Task: estimate the rev-vdW-DF2 result for H2O2 adsorbed on Co(0001) (remark: this method missed its lab check; some starts fell apart, so it may be short-lived).
Answer: surface binding energy of the adsorbate, Eb (negative if bound) -0.57 eV and formation energy relative to H2O(g) and H2(g) 2.87 eV

Task: estimate the RPBE-D3//r²SCAN+rVV10 result for N2 on the Si(100)-(2×1):F surface, one F on every dimer atom (molecularly adsorbed at 0.85 per nm²) (remark: not checked against measurements).
Answer: adsorption energy, negative when adsorption is favourable -0.11 eV

Task: estimate the rev-vdW-DF2 result for ScCp2Cl adsorbed on Al/Sc-terminated Al3Sc(111) precovered with 15.3 Al per nm² (supercell area of 2.03 nm²) (remark: this method missed its lab check on clean surfaces; the surface itself rearranges; the layer rearranges into a higher form than its reference, and a lower one may exist).
Answer: surface binding energy of the adsorbate, Eb (negative if bound) -1.69 eV

Q: What does vdW-DF2 give for SOCl2 adsorbed on Ir(111), with a quarter layer of O in fcc hollows (2×2) (coverage 0.98 per nm², intact) (remark: not checked against measurements; at best metastable, as a reacted form is lower in r2SCAN+rVV10)?
A: The adsorption energy, negative when adsorption is favourable is -0.60 eV.

Task: estimate the r²SCAN+rVV10//rev-vdW-DF2 result for Ru(chd)(CO)3 adsorbed on Al/Ru-terminated RuAl(110) (chd: 1,3-cyclohexadiene) (remark: the same calculation in rev-vdW-DF2 missed its lab check; the slab's lower magnetic state isn't used).
Answer: surface binding energy of the adsorbate, Eb (negative if bound) -4.35 eV and formation energy relative to Ru(s), CH4(g), H2O(g) and H2(g) 9.24 eV

Q: What does RPBE//rev-vdW-DF2 give for Rh(hfac)(CO)2 adsorbed on Rh(211) precovered with 11.2 B per nm² (1.78 nm² cell, hfac: hexafluoroacetylacetonate) (remark: the same calculation in rev-vdW-DF2 missed its lab check on clean surfaces)?
A: The surface binding energy of the adsorbate, Eb (negative if bound) is -0.55 eV.

Task: estimate the HSE06-D3//r²SCAN+rVV10 result for EtOH adsorbed on GaAs(100)-(2×2), ending in As-S pairs (molecularly adsorbed at 0.78 per nm²) (remark: not checked against measurements).
Answer: adsorption energy, negative when adsorption is favourable -0.62 eV

Task: estimate the rev-vdW-DF2 result for SiH2Cl2 adsorbed on Si-terminated PtSi(011) (b < a < c) precovered with 5.1 F nm⁻² (supercell area of 1.58 nm²) (remark: this method missed its lab check on clean surfaces).
Answer: surface binding energy of the adsorbate, Eb (negative if bound) -0.34 eV and change in adsorption energy relative to the clean surface (positive = weaker binding) 0.01 eV